Calculated properties

the reaction Ti(CH3)2Cp2* → Ti(CH3)2(Cp)* + (Cp)* on Si-terminated C54-TiSi2(111) precovered with 13.2 H per nm², 1.82 nm² cell by optB88-vdW//rev-vdW-DF2 (remark: the same calculation in rev-vdW-DF2 missed its lab check on clean surfaces' barriers; the layer has a lower arrangement that the search missed; the surface itself rearranges; counts from the reactant's rearranged layer; the top may be too high, as its layer is in a higher form than the reactant's; the search may have missed a lower arrangement of the layer; may include a further rebuilding of the surface; a lower path may have been missed) => E_a,app (from the gas-phase reactant) 1.09 eV
reaction N₂H₄* → NH₂NH* + H* on Ru(101̄5) precovered with 0.6 p-cymene per nm², 1.69 nm² cell, cymene: p-cymene by r²SCAN+rVV10//rev-vdW-DF2 (remark: the same calculation in rev-vdW-DF2 missed its lab check on clean surfaces' barriers; the search may have missed a lower arrangement of the layer; any barrier to entering the layer is left out) => E_a,app (from the gas-phase reactant) -1.38 eV
SiH₂F₂* dissociation to SiH₂F* + F* at the (100) surface of iridium by optB88-vdW//rev-vdW-DF2 (remark: the same calculation in rev-vdW-DF2 missed its lab check; it probably has a faster way to split; only an estimate, as no saddle converged; a reactant or product has no intact minimum) => E_a,app (from the gas-phase reactant) -0.28 eV
the reaction Al(acac)(CH3)2* → Al(CH3)2* + acac* on Ni(111), acac: acetylacetonate by optB88-vdW//rev-vdW-DF2 (remark: the same calculation in rev-vdW-DF2 missed its lab check; DFT didn't follow the whole path) => E_a,app (from the gas-phase reactant) -0.48 eV